Simulation summary

Q: What does r2SCAN+U give for Mg₄W₃O₁₄ [#15]?
A: The magnetic moment per atom is 0.00 Bohr magnetons per atom.

Q: What does DFT (r2SCAN) give for Zr₃Be₂Pb₂Si₂ [#164]?
A: The magnetic moment per atom is 0.00 Bohr magnetons per atom.

Q: What does DFT (r2SCAN) give for V₁₃WS₂₆ [#147] (remark: the magnetic order is undecided)?
A: The magnetic moment per atom is 0.45 Bohr magnetons per atom.

Task: estimate the hybrid DFT (HSE06) result for Cu2CdTiO4 [P2/c].
Answer: magnetic moment per atom 0.00 Bohr magnetons per atom